Calculated properties

Task: estimate the PBE result for the lithium tantalum niobium oxide Li$_{2}$TaNbO$_{6}$ in R3, no. 146 (R3 ordered phase, 40% dissimilar pairs) (remark: doubtful: it includes the strain energy of another functional's geometry).
Answer: energy relative to the R3 order with 70% unlike pairs 98.39 meV/atom

Q: What does PBEsol give for the lithium niobium bismuth oxide Li$_{2}$NbBiO$_{6}$ in R3, no. 146 (R3 ordered phase, 60% dissimilar pairs)?
A: The energy relative to the R3 order with 70% unlike pairs is 16.57 meV/atom.